{"formula": "Sr₂Ni₂Zn", "sg": "C2/c", "xc": "r2SCAN", "ε2^inter(3 eV)": 9.1, "ε2^inter(5 eV)": 3.0}
{"formula": "MgAu₃", "sg": "P6₃/mmc", "xc": "r2SCAN", "ωp [eV]": 7.32, "root-mean-square Fermi velocity [×10⁵ m/s]": 11.5, "electrical resistivity times electron MFP [×10⁻¹⁶ Ω m²]": 11.0, "minimum plasma frequency [eV]": 6.90, "largest intraband plasma frequency [eV]": 8.10, "ρλ product along the best axis [×10⁻¹⁶ Ω m²]": 9.47}
{"formula": "Li₂CaMgCl₆", "sg": "R3", "xc": "r2SCAN", "energy above the hull (EAH) [meV per atom]": 24, "atomisation energy per atom [eV per atom]": 3.75, "theoretical density [g/cm^3]": 2.23}
{"formula": "MnPd₄Au₇", "sg": "P1̄", "xc": "r2SCAN", "volume dependence of the magnetic moment, ∂ln m/∂ln V": 0.18, "B [GPa]": 159}
{"formula": "ScMgIn", "sg": "P3m1", "xc": "r2SCAN", "R(450 nm) [%]": 54, "R(550 nm) [%]": 56, "R(633 nm) [%]": 55, "R(650 nm) [%]": 55}
{"formula": "Ra₃Ta₂O₈", "sg": "R3̄m", "xc": "r2SCAN", "electron effective mass mn* (density of states) [m_e]": 0.38, "effective density of states in the conduction band at 300 K [per cm³]": 6e+18, "spacing of the two lowest CBs [eV]": 1.09, "effective hole mass [m_e]": 6.8, "mdh* [m_e]": 16, "effective density of states at the valence band edge at 300 K [per cm³]": 1.7e+21}
{"formula": "Rb₂PbW₃O₁₂", "sg": "R3̄m", "xc": "r2SCAN", "valence-band hole effective mass within the ab plane [m_e]": 5.1, "c-axis hole effective mass [m_e]": 1.6}
{"formula": "nickel ultraphosphate (NiP₄O₁₁)", "sg": "P2₁/c", "xc": "r2SCAN+U", "nearest-neighbour bond length d(P–O) [Å]": 1.46, "nearest-neighbour bond length d(Ni–O) [Å]": 2.02}
{"formula": "CeTh3N4", "sg": "Cmmm", "xc": "r2SCAN", "Ce 5d PDOS at EF (states/eV/Ce atom)": 0.46, "Ce 4f PDOS at EF (states/eV/Ce atom)": 0.92, "Th 6d PDOS at EF (states/eV/Th atom)": 0.44, "Th 5f PDOS at EF (states/eV/Th atom)": 0.26, "N 2p PDOS at EF (states/eV/N atom)": 0.054}
{"formula": "ThCoC2", "sg": "Amm2", "xc": "r2SCAN", "C44 [GPa]": 130, "C55 [GPa]": 91.6, "C66 [GPa]": 90.8}
{"formula": "V₅Se₄", "sg": "C2/m", "xc": "r2SCAN", "maximum spin moment within an atomic sphere [μ_B]": 2.17}
{"formula": "Fe₄CoB₂P", "sg": "I4/mcm", "xc": "r2SCAN", "mean net atomic charge of Fe from Bader analysis [e]": 0.47, "mean net atomic charge of Co from Bader analysis [e]": 0.16, "mean net atomic charge of B from Bader analysis [e]": -0.57, "mean net atomic charge of P from Bader analysis [e]": -0.91}
{"formula": "SrMg₆Ag₄", "sg": "P6̄m2", "xc": "r2SCAN", "volume per atom [Å³ per atom]": 22}
{"formula": "Ba₄CeTh₃As₈", "sg": "R3̄m", "xc": "r2SCAN+rVV10", "Th 5f electron count per atom (filled states)": 0.5, "centre of gravity of the occupied Th 5f states with respect to the top of the valence band [eV]": -0.76, "As 4s electron count per atom (filled states)": 1.6, "centre of gravity of the occupied As 4s states with respect to the top of the valence band [eV]": -9.20, "As 4p electron count per atom (filled states)": 4.2, "centre of gravity of the occupied As 4p states with respect to the top of the valence band [eV]": -1.24}
{"formula": "SrPdAgGa₂", "sg": "P4/nmm", "xc": "r2SCAN", "mean Bader atomic volume of strontium [Å3]": 19.1, "mean Bader atomic volume of palladium [Å3]": 22.3, "mean Bader atomic volume of silver [Å3]": 25.1, "mean Bader atomic volume of gallium [Å3]": 19.1}
{"formula": "Y3ScTe4", "sg": "Cmmm", "xc": "r2SCAN+rVV10", "real relative permittivity (n² − k²) at 633 nm": -2.0, "imaginary part of the dielectric constant at a wavelength of 633 nm": 2.9}
{"formula": "RbCdBr₂F", "sg": "P2₁/m", "xc": "r2SCAN+rVV10", "F 2p electron count per atom (filled states)": 5.8, "centre of gravity of the occupied F 2p states with respect to the top of the valence band [eV]": -1.94}
{"formula": "PbBi6O4(PO4)4", "sg": "P-1", "xc": "r2SCAN", "bulk modulus [GPa]": 67}
{"formula": "Ti10Al3Sb3", "sg": "P-62m", "xc": "r2SCAN", "bulk modulus [GPa]": 120}
{"formula": "Zr2Co3Ni4", "sg": "Fmmm", "xc": "r2SCAN", "absolute value of the nuclear quadrupole coupling constant of nickel [MHz]": 9.89, "maximum nickel nuclear quadrupole resonance (NQR) frequency [MHz]": 5.18}
{"formula": "Ca₃SeO₆", "sg": "P2₁/c", "xc": "r2SCAN", "shear modulus [GPa]": 72.0, "E-modulus [GPa]": 183, "transverse contraction ratio": 0.27, "theoretical density [g/cm^3]": 4.06, "B [GPa]": 134, "elastic anisotropy (universal index)": 0.39}
{"formula": "TaVNi₁₄", "sg": "P4/mmm", "xc": "r2SCAN", "Ta 5d PDOS at EF (states/eV/Ta atom)": 0.20, "V 3d PDOS at EF (states/eV/V atom)": 0.70, "Ni 3d PDOS at EF (states/eV/Ni atom)": 0.85}
{"formula": "NaTlAu2Te2", "sg": "P-3m1", "xc": "r2SCAN+rVV10", "Tl 6s electron count per atom (filled states)": 2.0, "Tl 6s-band center vs. EF (occupied states) [eV]": -5.55, "Tl 6p electron count per atom (filled states)": 1.1, "Au 5d electron count per atom (filled states)": 9.7, "Au 5d-band center vs. EF (occupied states) [eV]": -4.57, "Te 5s electron count per atom (filled states)": 1.8}
{"formula": "Tl₃PmTb₂S₆", "sg": "C2/m", "xc": "r2SCAN+rVV10", "electron effective mass along a [m_e]": 0.63, "electron mass parallel to the b-axis [m_e]": 0.66, "effective mass of electrons along the ab-plane normal [m_e]": 5.2}